Calculated properties

- 4H-SiC, chlorine–titanium defect pair (ClC–TiSi), 4H polytype, charge +2, spin 1/2, on the quasi-cubic site of C and the quasi-cubic site of Si, about Cs symmetry, nucleus: Si with 4 C at 1.82 to 1.91 Å, 3.23 Å from the atom with the most spin, mean of 2 alike: r²SCAN on HSE06 geometries (remark: the isotropic part lacks core polarization) isotropic ²⁹Si hyperfine coupling a -12.5 MHz, axial ²⁹Si hyperfine coupling b (A∥ = a + 2b) -0.93 MHz